DFT results

With HSE06, we obtain for TaHfSrKN4 (P2/m) a calculated bandgap of 1.74 eV.
Calculations on the (001) facet of YNa3Br6 (P21/c) with r2SCAN yield an ionisation energy of 6.99 eV.
With the study of a defect in DD-RSH-CAM (with r2SCAN's lattice and size correction), we obtain for H in an interstitial position in GaZnCdLiO4 (Pc) a DD-RSH-CAM formation energy of H_i⁺ at the VBM referenced to H2 gas of -2.95 eV.
Calculations on V2Mg10O13 (P-1) with r2SCAN yield an E_form of -2.88 eV/atom.